Relaxed structures from a DFT study of a vacancy of W beside a vacancy of Se in free-standing monolayer 2H-WSe2

They can include metastable forms and reference structures, such as a clean host or a free molecule. Learned potentials proposed many of the starting structures, and made any amorphous part.

A slab (Se71W35, charge +2), relaxed in rev-vdW-DF2:
106
Lattice="19.8263 0 0 -9.9132 17.1701 0 0 0 19" pbc="T T F"
Se 6.572 1.92 7.823
Se 9.913 1.917 7.82
Se 13.255 1.92 7.823
Se -1.623 4.799 7.762
Se 1.624 4.799 7.762
Se 4.935 4.767 7.813
Se 8.25 4.768 7.817
Se 11.576 4.768 7.817
Se 14.892 4.767 7.813
Se -3.297 7.636 7.814
Se 3.297 7.636 7.814
Se 6.606 7.624 7.815
Se 9.913 7.621 7.822
Se 13.22 7.624 7.815
Se 0 7.655 7.81
Se -4.946 10.479 7.818
Se -1.65 10.502 7.815
Se 1.65 10.502 7.815
Se 4.946 10.479 7.818
Se 8.26 10.488 7.815
Se 11.567 10.488 7.815
Se -6.558 13.315 7.783
Se 6.558 13.314 7.783
Se -3.291 13.359 7.819
Se 0 13.363 7.814
Se 3.291 13.358 7.819
Se -4.941 16.204 7.8
Se -1.654 16.23 7.815
Se 1.653 16.23 7.815
Se 4.941 16.204 7.799
Se 3.164 1.923 7.871
Se 16.662 1.922 7.871
Se 9.913 13.383 7.853
Se -8.232 16.167 7.874
Se 8.234 16.167 7.875
W 6.6 0.003 9.5
W 9.913 0.008 9.5
W 13.227 0.003 9.5
Se 0 1.131 9.5
W 4.908 2.881 9.5
W 8.247 2.866 9.5
W 11.579 2.866 9.5
W 14.918 2.88 9.5
W -1.466 3.05 9.5
W 1.466 3.05 9.5
W -3.286 5.731 9.5
W 0 5.742 9.5
W 3.286 5.731 9.5
W 6.59 5.718 9.5
W 9.913 5.71 9.5
W 13.237 5.718 9.5
W -4.951 8.573 9.5
W -1.647 8.595 9.5
W 1.647 8.595 9.5
W 4.951 8.573 9.5
W 8.256 8.583 9.5
W 11.57 8.583 9.5
W -6.601 11.435 9.5
W -3.3 11.448 9.5
W 3.3 11.448 9.5
W 6.601 11.435 9.5
W 9.913 11.437 9.5
W 0 11.455 9.5
W -8.148 14.257 9.5
W -4.956 14.297 9.5
W -1.643 14.323 9.5
W 1.643 14.323 9.5
W 4.956 14.297 9.5
W 8.148 14.257 9.5
W -6.563 17.141 9.5
W 6.563 17.141 9.5
Se 3.164 1.923 11.129
Se 16.662 1.923 11.128
Se 9.913 13.383 11.147
Se -8.234 16.167 11.125
Se 8.232 16.167 11.126
Se 6.572 1.92 11.177
Se 9.913 1.917 11.18
Se 13.255 1.92 11.177
Se -1.623 4.799 11.238
Se 1.623 4.799 11.238
Se 4.935 4.767 11.187
Se 8.25 4.768 11.183
Se 11.576 4.768 11.183
Se 14.892 4.767 11.187
Se -3.297 7.636 11.186
Se 3.297 7.636 11.186
Se 6.606 7.624 11.185
Se 9.913 7.621 11.179
Se 13.221 7.624 11.185
Se 0 7.655 11.19
Se -4.946 10.479 11.182
Se -1.65 10.502 11.185
Se 1.65 10.502 11.185
Se 4.946 10.479 11.182
Se 8.26 10.488 11.185
Se 11.567 10.488 11.185
Se -6.558 13.314 11.217
Se 6.557 13.315 11.217
Se -3.291 13.358 11.181
Se 0 13.363 11.186
Se 3.291 13.359 11.181
Se -4.941 16.204 11.201
Se -1.653 16.23 11.185
Se 1.653 16.23 11.185
Se 4.941 16.204 11.2
